Calculated properties

| crystal | symmetry | case | method | remark | result |
|---|---|---|---|---|---|
| B1 scandium(III) nitride | - | (001) biaxial strain, ε = +0.8% | SCAN | - | E_strained − E_unstrained 0.935 meV per atom; average in-plane normal stress (+ tensile, − compressive) 3.130 GPa |
| ordered Cd0.25Zn0.75O | - | isolated sheet | DFT-PBEsol | doubtful | IP 5.30 eV |
| ordered Hf0.25Zr0.25Ti0.5Si | Pm | - | DFT-PBE | - | electronic density of states near the Fermi level (within about 0.2 eV) 0.283 states/eV per atom |
| lithium sodium copper telluride LiNa2CuTe2 | P-6m2 | - | DFT-PBEsol | - | E_f -0.67 eV/atom |